Simulation summary

crystal	symmetry	method	rigidity modulus [GPa]	Young modulus [GPa]
Al2CTe	I-42d	r2SCAN	60	148
β-HgS	-	r²SCAN+rVV10	13	36.6